Pd4 cluster adsorbed on clean GaN(10-10), unreacted with the surface; rev-vdW-DF2 (remark: the same calculation in r2SCAN+rVV10 missed its lab check); energy of the heaped or upright form less the flat-lying form: 0.25 eV
RhAl (space group Pm-3m), Mg on Rh's site; RPBE (remark: not checked against measurements); formation energy relative to that of Mg's most stable site (extreme Rh-rich limit, where a native defect costs no energy): 3.78 eV; formation energy relative to that of Mg's most stable site (extreme Al-rich limit, where a native defect costs no energy): 0.76 eV; formation energy relative to that of Mg's most stable site (chemical potentials midway between their two extremes): 2.27 eV
gaseous SbH2Me; PBE0-D3(BJ); Sb-H distance (centre to ligand): 1.712 Å; Sb-C distance (centre to ligand): 2.161 Å; intrinsic atomic orbital charge on the central Sb: 0.42 e; Bader charge on the central Sb: 1.00 e
bare α-Al2O3 (0001) substrate, surface Al atom (bonded to 3 O, and to Cl of the adsorbate; 0.6 Å above the adsorbate-free surface's top heavy atom; one of 2 alike) beside reacted SiH2Cl2 (split into SiH2 (on O) and 2 × Cl (on Al)), coverage 0.73 per nm²; r2SCAN on r2SCAN+rVV10 geometries (remark: other products may be lower); Bader charge of Al (ground state): 2.47 e; Bader charge of Al (with the core hole, counting its charge): 2.85 e; range of the initial-state Al 2p3/2 shifts over the like atoms (highest less lowest): 0.07 eV
the reaction CpH* → (Cp)* + H* on Ru(10-15); r2SCAN+rVV10//rev-vdW-DF2 (remark: not checked against measurements); reaction energy (each species adsorbed separately): -0.57 eV
amorphous In-Ga-Zn oxide (In:Ga:Zn = 3:1:2), O atom (bonded to 1 In and 3 Zn; to 1 In and 2 Zn without the defect; 2.58 Å from the defect) at an O vacancy holding one H (charge +1; as H on metal; the missing O was bonded to 2 In and 2 Zn; nearest metals Zn at 1.8 Å, In at 2.1 Å, In at 2.5 Å, Zn at 2.6 Å and In at 3.1 Å); r²SCAN (remark: such values missed their lab check; a learned potential made the glass); quadrupole coupling C_Q of ¹⁷O: -3.39 MHz; field-gradient asymmetry η: 0.80
La3Ir2 (space group R-3), r2SCAN structure; PBEsol (remark: the structure isn't fully relaxed); ballistic conductance per area (across the (0001) plane): 0.246 ×10¹⁵ S/m²; ballistic conductance per area (across the (10-10) plane): 0.261 ×10¹⁵ S/m²; ballistic conductance per area (across the (11-20) plane): 0.259 ×10¹⁵ S/m²; ballistic conductance per area (across the (10-11) plane): 0.260 ×10¹⁵ S/m²
unpassivated, adsorbate-free Ge(001) surface, 2×1, reaction Si3H8(g) → SiH(SiH3)2* + H* (dissociative adsorption) at the two atoms of one dimer (bare Ge and bare Ge), 2.56 nm² cell; transition-state theory on RPBE//r2SCAN+rVV10 (remark: r2SCAN+rVV10 missed its lab check on barriers); log10 of the rate of crossing the barrier in s⁻¹ (from the gas at 1 Torr, per free site, 300 °C): -6.9; log10 of the rate of crossing the barrier in s⁻¹ (from the gas at 1 Torr, per free site, 400 °C): -5.9; log10 of the rate of crossing the barrier in s⁻¹ (from the gas at 1 Torr, per free site, 500 °C): -5.1
zinc-blende SiGe (space group F-43m), vacancy of Ge, an ordered alloy, net spin 0 μB at charge 0 and 1 μB at charge -1; r²SCAN (remark: the same atoms are lower as another defect; the spin is unsure; such energies were too low in their lab check); vertical emission energy if radiative (electron capture at charge 0): 0.34 eV; vertical photoionization energy (electron release from charge -1): 0.52 eV; vertical emission energy if radiative (hole capture at charge -1): 0.25 eV; vertical photoionization energy (hole release from charge 0): 0.43 eV
a-In-Zn-O (cation ratio In:Zn = 1:1), O atom (bonded to 1 In and 3 Zn at 1.95 to 2.42 Å), defect-free, quenched sample 4; HSE06 on r2SCAN geometries (remark: such values missed their lab check; a learned potential made the glass; the sign means little, as η is near 1); quadrupole coupling C_Q of ¹⁷O: 4.11 MHz
wurtzite AlN, P_Al, charge -1, spin 1/2, about Cs symmetry, nucleus: N with 4 Al at 1.88 to 1.91 Å, 3.29 Å from the atom with the most spin, mean of 2 alike; PBEsol on HSE06 geometries (remark: this charge is never the stable one); isotropic ¹⁴N hyperfine coupling a: 3.87 MHz; axial ¹⁴N hyperfine coupling b (A∥ = a + 2b): 0.64 MHz; quadrupole coupling eQVzz/h of ¹⁴N: -0.15 MHz; net spin on the atom (in its Voronoi cell): 0.017 electrons
bare Cu(111), band of the antisymmetric C-H stretch of CH3 bonded to C (mixed with the antisymmetric C-H stretch of CH2 bonded to C and S; the lower in wavenumber of 2 such; one mode per cell) at the reacting site after the step EtSH → SEt* + H* (EtSH dissociates at a bond to H), 0.9 nm² cell; rev-vdW-DF2 (remark: not checked against measurements; the product may have lower forms); infrared intensity (per cell, field normal to the surface): 5.0 km/mol
gas-phase reaction GaMe2(OEt) → GaHMe2 + MeCHO; transition-state theory on ωB97M(2)//PBE0-D3(BJ) (remark: not checked against measurements; the saddle lies below the separated products); log10 of the high-pressure rate constant in s⁻¹ (200 °C): -2.0; log10 of the high-pressure rate constant in s⁻¹ (300 °C): 0.7; log10 of the high-pressure rate constant in s⁻¹ (400 °C): 2.6
a-Si3N4 with 4.3 NH2/nm² and 4.3 NH/nm², HfCl4 adsorbed on a full inhibitor layer of pivalic acid (bound by tBuCOOH + NH2* → C5H9O2* + NH3; 3.4 per nm²), less one molecule per cell,, 1.16 nm² cell, gas at 10 Pa; transition-state theory on HSE06-D3(BJ)//r2SCAN+rVV10 (remark: not checked against measurements; one patch of a glass that a learned potential made; the slab has a lower form; with estimated vibrations); log10 of the equilibrium fractional coverage by the intact molecule, ignoring reactions (250 °C): -0.6
amorphous form of InGaZnO4, In atom (neighbours O at 2.04, 2.13, 2.19, 2.20 and 2.24 Å; nearest metal Ga at 3.13 Å; 2.39 Å from the defect) at an O vacancy (charge +1; the missing O was bonded to 1 In, 1 Ga and 2 Zn; nearest metals Ga at 1.9 Å, Zn at 2.3 Å, In at 2.4 Å, Zn at 2.4 Å and In at 3.6 Å); LAK on r2SCAN geometries (remark: a learned potential made the glass; it may ionize in a larger cell; this form is never the stable one in HSE06); net s spin on the atom (in its PAW sphere): 0.004 electrons; net p spin on the atom (in its PAW sphere): 0.001 electrons; net d spin on the atom (in its PAW sphere): 0.003 electrons
NH2 on the (0001) surface of θ-TaN with a full NH layer in the positions of the next N, coverage 1.12 per nm², intact; r2SCAN+rVV10 (remark: the program warned about an electronic state; an idealized termination; at best metastable, as a reacted form is lower in r2SCAN+rVV10; a bond of the surface opens); net Bader charge on the adsorbate: -0.01 e; work function change on adsorption: -0.10 eV; magnitude of the adsorbate's Hirshfeld spin moment: 0.00 μB
HfO2 (space group Pca21), K on Hf's site, in the growth that favours it most, with chemical potentials relative to the elements of -2.26 eV for K and -9.15 eV for Hf; r2SCAN with HSE06 band edges (remark: not converged with the cell's size; not checked against measurements); formation energy with Fermi level at valence band top (charge -1): 7.20 eV; formation energy with Fermi level at valence band top (charge -3): 10.23 eV; formation energy with Fermi level in mid gap: 1.11 eV
gas-phase ion-pair formation e⁻ + AlCl(NEtMe) → AlCl⁻ + NEtMe⁺ (rearranged) + e⁻; PBE0-D3(BJ)//ωB97X-D3(BJ) (remark: not checked against measurements); thermochemical threshold energy at 0 K: 6.90 eV
a-In-Ga-O (cation ratio In:Ga = 2:1), O atom (bonded to 3 In; 3.23 Å from the defect) at an O vacancy holding one H (charge -1; as H on metal; the missing O was bonded to 3 In and 1 Ga; nearest metals In at 1.7 Å, Ga at 2.2 Å, In at 2.2 Å, Ga at 2.5 Å and Ga at 3.5 Å); HSE06 on r2SCAN geometries (remark: such values missed their lab check; a learned potential made the glass; metals trap two of the electrons, and in HSE06 such forms are almost never as stable as charge +1); quadrupole coupling C_Q of ¹⁷O: 5.33 MHz
Ti(NMe2)4 adsorbed on bare Si(100), with buckled dimers (p(2×2)), coverage 0.85 per nm², intact; r2SCAN+rVV10 (remark: partly dissociated, with a bond stretched by over 18%); shortest bond from adsorbate Ti to surface Si: 2.99 Å; shortest bond from adsorbate N to surface Si: 1.85 Å; largest change in Ti-N bond length on adsorption: 0.355 Å; largest change in C-N bond length on adsorption: 0.037 Å; largest change in C-H bond length on adsorption: -0.010 Å
gaseous GaBr3(thf)⁺, doublet, cation of: tribromo(tetrahydrofuran)gallium; ωB97X-D3(BJ); Hirshfeld charge on the Ga atom: 0.45 e; least positive Hirshfeld charge on one Br atom: -0.07 e; most positive Hirshfeld charge on one Br atom: 0.09 e; Hirshfeld charge on the tetrahydrofuran ligand: 0.43 e; Hirshfeld spin population on the Ga atom: 0.01; lowest Hirshfeld spin population on one Br atom: 0.00
rutile SnO2 (space group P42/mnm, tetragonal), H_i, charge +1, Cs symmetry, local vibrational mode: the highest of 3, mainly a stretch of O-H; r²SCAN (remark: rough, as the stretch pulls hard on its neighbours); isotope shift of the harmonic wavenumber (D in place of the defect's H): -913.6 cm-1; harmonic H/D wavenumber ratio (D in place of the defect's H): 1.374; isotope shift of the harmonic wavenumber (¹⁸O in place of ¹⁶O at an O 0.99 Å from the defect's H): -11.0 cm-1
Ti-Al compound TiAl (space group P4/mmm, tetragonal), cleavage along the (111) plane, L10 structure, cut between atomic planes 2.31 Å apart, with Ti and Al outermost on both sides; r²SCAN (remark: r2SCAN probably overstates the clean faces' magnetism); rigid separation energy (at a rigid opening of 0.15 Å): 0.097 J/m²; rigid separation energy (at a rigid opening of 0.3 Å): 0.335 J/m²; rigid separation energy (at a rigid opening of 0.45 Å): 0.640 J/m²; rigid separation energy (at a rigid opening of 0.6 Å): 0.988 J/m²; rigid separation energy (at a rigid opening of 0.65 Å): 1.107 J/m²; rigid separation energy (at a rigid opening of 0.8 Å): 1.460 J/m²
substrate-free ZrO2 film with a thickness of 6 cation layers, cut parallel to the (001) plane of the polar Pca21 crystal, polar axis c, with 1 × (F⁻ added on the positive face and H⁺ added on the negative face) per 27 Å² cell; r2SCAN+rVV10 (remark: not checked against measurements); mean bond length of F bound to 2 cations (at the polarization's positive face): 2.25 Å; mean Bader charge of F bound to 2 cations (at the polarization's positive face): -0.79 e; mean bond length of O bound to 2 cations (at the polarization's positive face): 2.02 Å; mean Bader charge of O bound to 2 cations (at the polarization's positive face): -1.29 e; mean bond length of O bound to 3 cations (at the polarization's positive face): 2.17 Å; mean Bader charge of O bound to 3 cations (at the polarization's positive face): -1.26 e